perovskite SrTiO3 with 2 Hf for Ti in 8 formula units, one quasi-random cell, stress-free | PBEsol (remark: not checked against measurements) | formation energy relative to 0.75 perovskite SrTiO$_{3}$ + 0.25 perovskite SrHfO$_{3}$: 53.6 meV per formula unit